DFT results

We ran HSE06 hybrid DFT on K4NaAlO4 in Pban and found that its theoretical direct band gap is 3.91 eV.
We ran r2SCAN meta-GGA on ReGa in P3m1 and found that its formation energy is 0.07 eV per atom.
We ran our DFT code (r2SCAN) on 4H-SiC, doped with 10^17 cm⁻³ Al, grown at 1400 °C with anion share 0.7 and found that its base-10 logarithm of the hole concentration per cm³ is 16.73 and its supersaturation expressed as a chemical potential difference is -1.51 eV.
We ran r2SCAN meta-GGA on Zn4P6N12Te in I-43m and found that its formation energy is -0.65 eV per atom.
When GaNbO4 in C2/m is calculated with r2SCAN+D4, the formation energy is -2.60 eV per atom.
When Hf8Ni9Sn8 in P-4m2 is calculated with r2SCAN meta-GGA, the theoretical bandgap energy is 0.00 eV.
We ran r2SCAN meta-GGA on CaBeGe in P4/nmm and found that its magnetic moment per atom is 0.00 μ_B/atom.
We ran r2SCAN meta-GGA on CsBaScGe2O7 in P-1 and found that its theoretical density is 5.13 g/cm3 and its cohesion energy is 5.43 eV per atom.
We ran HSE06+D3 on MgGa2S4 in P-3m1 and found that its formation energy is -1.08 eV per atom.
We ran r2SCAN meta-GGA on Ba3AlSnF5 in R3m and found that its theoretical density is 4.95 g/cm3 and its cohesion energy is 4.87 eV per atom.
When the (130) surface of Nb4N5 in I4/m is calculated with r2SCAN meta-GGA, the surface energy γ is 1.40 J/m2.
We ran HSE (33% exact exchange) defect and phase energies in mass action on GaAs incorporating 50% GaP and 10^18.3 beryllium atoms per cm³, grown at 800 °C with anion share 0.6 under a hydrogen pressure of 10^−1 bar and subsequently heat-treated at 550 °C and found that its supersaturation expressed as a chemical potential difference is -0.433 eV.
We ran r2SCAN+rVV10 on K2CuSb in Cmcm and found that its formation energy is -0.39 eV per atom.
We ran DFT (PBE) on BaCe4Rh5 in Cmcm and found that its theoretical bandgap energy is 0.00 eV.
When the (103) surface of SmNi2As2 in I4/mmm is calculated with RPBE, the E_ad of C using RPBE is 3.09 eV, the E_ad of O using RPBE is 0.05 eV and the difference in energy of adsorption (C minus O) at the GGA-RPBE level is 3.04 eV.
When ordered FeAs0.5P0.5 in P21/c is calculated with r2SCAN meta-GGA, the V/N is 12.6 Å3/atom.
We ran r2SCAN+rVV10 on HfGeS4 in P2/m and found that its V/N is 22.9 Å3/atom.
When Ag/GaP(110) is calculated with our DFT code (PBE), the electron barrier Φ_e is 1.67 eV, the base-10 logarithm of the density of mid-gap states is 14.40 per eV and cm², the work of separation W_sep is 1.24 J/m2 and the Schottky barrier pinning factor (S) is 0.042. Experimentally, Ag on GaP has a Schottky barrier for electrons of 1.2 eV (298 K, chemically prepared surface, photoresponse).
When NaYS2 in R-3m is calculated with r2SCAN+rVV10, the magnetic moment per atom is 0.00 μ_B/atom.
When WOSe2 in P4/nbm is calculated with r2SCAN+rVV10, the magnetic moment per atom is 0.00 μ_B/atom.
We ran r2SCAN+rVV10 on Cs2S in Fm-3m and found that its magnetic moment per atom is 0.00 μ_B/atom.
We ran r2SCAN meta-GGA on Pt3B in Cm and found that its formation energy is -0.23 eV per atom.
When a surface with HO–Si(NH)–O–Si–SH dimers under +0.5% strain is calculated with Quantum ESPRESSO (PBE, equivalent core), the O 1s core-level shift is 0.14 eV and the shift in 2p binding energy of the Si atom on the right is 1.54 eV.
We ran r2SCAN meta-GGA on a (001) slab of La2RuRhGe2 in P-4m2 and found that its vacuum work function is 2.10 eV.